Crystal & System & Method & Remark & Net Ir growth per cycle (100 °C) [atoms/nm²] \\
\hline
Ir thermal ALD (CpIr(CH2CHCHCH2)/purge/N2H4/purge) on Ir(111) & doses: 10 Pa for 2 s then 100 Pa for 10 s, with 5 s purges & a mean-field microkinetic model on rev-vdW-DF2 (worse than guessing on published processes) & this model missed its lab check; the model has no sink for the precursor's carbon, so any that stays limits growth; no growth of Ir, with solid C favoured; that may be false, as this functional puts deposition too far uphill; not yet steady & 0.013 \\